First-principles data

According to r2SCAN+rVV10, Tl2GeSe2S (space group C2/m) has a mean atomic volume of 28 A^3/atom.
According to r²SCAN, Sc4Pt3 (space group R-3m) has a mean atomic volume of 19 A^3/atom.
At the r²SCAN level, Zr8C3As2N3 (space group P-3m1) shows a mean atomic volume of 14 A^3/atom.
At the r2SCAN+U level, Cu2FeOCl2 (space group Cmc21) shows a mean atomic volume of 17 A^3/atom.